First-principles data

compound; symmetry; case; theory; remark; result
tetragonal TiCrAl6; P4/mmm; neutral aluminum-site vacancy (next to 8 Al and 4 Ti), simulation box of 32 atoms; PBEsol+DMFT; -; "largest lasting moment of a d shell in the paramagnet 1.803 μB; largest instantaneous moment of a d shell 2.572 μB"
tetragonal MnPd4 (110); I4/m; 8.6 Å thick film; PBEsol+DMFT; not the ground state; "largest lasting moment of a d shell in the paramagnet 4.186 μB; largest instantaneous moment of a d shell 4.254 μB"
alpha-Cr; -; cobalt substitutional, doped with 12.5% cobalt; PBEsol+DMFT; -; "largest lasting moment of a d shell in the paramagnet 0.758 μB; largest instantaneous moment of a d shell 1.995 μB"
tetragonal TaNi8; I4/mmm; gold substituting for nickel (next to 11 Ni and 1 Ta), sublattice concentration 1/24; PBEsol+DMFT; -; "largest lasting moment of a d shell in the paramagnet 0.184 μB; largest instantaneous moment of a d shell 1.032 μB"
tetragonal Mn2FeNi; P4/mmm; ruthenium substituting for iron, sublattice concentration 1/8; PBEsol+DMFT; -; "largest lasting moment of a d shell in the paramagnet 3.306 μB; largest instantaneous moment of a d shell 3.522 μB"
orthorhombic MnFe4 (010); Fmmm; 3.9 Å thick film; PBEsol+DMFT; -; "largest lasting moment of a d shell in the paramagnet 2.055 μB; largest instantaneous moment of a d shell 2.543 μB"
tetragonal VCo3Ni4; I4/mmm; -; PBEsol+DMFT; -; "largest lasting moment of a d shell in the paramagnet 1.073 μB; largest instantaneous moment of a d shell 1.880 μB; mass enhancement of the quasiparticles 2.375"
monoclinic SbVO4 (001); P21/c; 5.2 Å thick film; PBEsol+DMFT; not the ground state; "largest lasting moment of a d shell in the paramagnet 0.062 μB; largest instantaneous moment of a d shell 1.485 μB"
tetragonal TiAg2Ga; P4/mmm; -; PBEsol+DMFT; -; "largest lasting moment of a d shell in the paramagnet 0.615 μB; largest instantaneous moment of a d shell 1.764 μB; mass enhancement of the quasiparticles 1.479"
Fe3Ge; Pm-3m; Cr substituting for Fe, 1 in 24; PBEsol+DMFT; -; "largest lasting moment of a d shell in the paramagnet 1.836 μB; largest instantaneous moment of a d shell 2.547 μB"
NiPtO3; R-3; (11-20) surface, 10.3 Å film; PBEsol+DMFT; not the ground state; "largest lasting moment of a d shell in the paramagnet 1.843 μB; largest instantaneous moment of a d shell 1.897 μB"
triclinic BaCrSn2F8; P-1; indium substituting for tin, sublattice concentration 1/6; PBEsol+DMFT; -; "largest lasting moment of a d shell in the paramagnet 3.872 μB; largest instantaneous moment of a d shell 3.913 μB"
Ti2CrCN2; I4mm; -; PBEsol+DMFT; not the ground state; "largest lasting moment of a d shell in the paramagnet 2.394 μB; largest instantaneous moment of a d shell 2.800 μB"
Zn2VO4; Imma; Au substituting for Zn (4-fold site), 1 in 8; PBEsol+DMFT; -; "largest lasting moment of a d shell in the paramagnet 0.809 μB; largest instantaneous moment of a d shell 1.597 μB"
L12 Fe3Pt; -; -; PBEsol+DMFT; -; "largest lasting moment of a d shell in the paramagnet 2.265 μB; largest instantaneous moment of a d shell 2.638 μB"
RhCo; I41/amd; (110) surface, 6.4 Å film; PBEsol+DMFT; -; "largest lasting moment of a d shell in the paramagnet 1.467 μB; largest instantaneous moment of a d shell 1.879 μB; mass enhancement of the quasiparticles 3.019"
orthorhombic FePt2Mn; Cmmm; -; PBEsol+DMFT; -; "largest lasting moment of a d shell in the paramagnet 3.900 μB; largest instantaneous moment of a d shell 4.012 μB"
orthorhombic Y4Co3Ga; Pmm2; -; PBEsol+DMFT; -; "largest lasting moment of a d shell in the paramagnet 0.342 μB; largest instantaneous moment of a d shell 1.459 μB; mass enhancement of the quasiparticles 1.382"
tetragonal Pb2TiNbO6; P4/mmm; -; PBEsol+DMFT; -; "largest lasting moment of a d shell in the paramagnet 0.174 μB; largest instantaneous moment of a d shell 1.461 μB"
tetragonal CrPt (101); P4/mmm; 6.5 Å thick film; PBEsol+DMFT; not the ground state; "largest lasting moment of a d shell in the paramagnet 3.925 μB; largest instantaneous moment of a d shell 4.083 μB"
cubic TiMnFePt; F-43m; -; PBEsol+DMFT; -; "largest lasting moment of a d shell in the paramagnet 3.601 μB; largest instantaneous moment of a d shell 3.745 μB"
FeNi6Ge; P4/mmm; neutral Ge-on-Ni antisite (next to 4 Ge and 8 Ni), 32-atom cell; PBEsol+DMFT; -; "largest lasting moment of a d shell in the paramagnet 2.601 μB; largest instantaneous moment of a d shell 2.801 μB"
hexagonal Fe3Al2Si; P63/mmc; -; PBEsol+DMFT; -; "largest lasting moment of a d shell in the paramagnet 0.972 μB; largest instantaneous moment of a d shell 1.904 μB"
tetragonal V4N3; I4/mmm; -; PBEsol+DMFT; -; "largest lasting moment of a d shell in the paramagnet 0.323 μB; largest instantaneous moment of a d shell 1.800 μB; mass enhancement of the quasiparticles 1.403"
V2Pt9Ag; P4/mmm; Ir substituting for Pt (site 1 of 4), 1 in 18; PBEsol+DMFT; -; "largest lasting moment of a d shell in the paramagnet 0.739 μB; largest instantaneous moment of a d shell 1.982 μB"
D03-ordered Fe3Al; -; zinc substituting for iron (next to 8 Fe), sublattice concentration 1/24; PBEsol+DMFT; -; "largest lasting moment of a d shell in the paramagnet 2.330 μB; largest instantaneous moment of a d shell 2.620 μB"
Mn2CoAl; F-43m; Ga substituting for Mn (next to 4 Co and 4 Mn), 1 in 16; PBEsol+DMFT; -; "largest lasting moment of a d shell in the paramagnet 3.245 μB; largest instantaneous moment of a d shell 3.474 μB"
tetragonal LiMnSb; P4/nmm; neutral antimony on the manganese site, simulation box of 24 atoms; PBEsol+DMFT; -; "largest lasting moment of a d shell in the paramagnet 4.726 μB; largest instantaneous moment of a d shell 4.756 μB"
cubic K2TiRuO6; Fm-3m; neutral potassium-site vacancy, simulation box of 40 atoms; PBEsol+DMFT; -; "largest lasting moment of a d shell in the paramagnet 0.460 μB; largest instantaneous moment of a d shell 1.769 μB"
corundum-type V2O3; R-3c; -; PBEsol+DMFT; -; "largest lasting moment of a d shell in the paramagnet 1.621 μB; largest instantaneous moment of a d shell 2.059 μB"
triclinic Cr5NiS8 (100); P-1; 10.1 Å thick film; PBEsol+DMFT; not the ground state; "largest lasting moment of a d shell in the paramagnet 2.713 μB; largest instantaneous moment of a d shell 3.058 μB"
NiAl2; Immm; (100) surface, 4.7 Å film; PBEsol+DMFT; -; "largest lasting moment of a d shell in the paramagnet 0.038 μB; largest instantaneous moment of a d shell 0.950 μB; mass enhancement of the quasiparticles 1.113"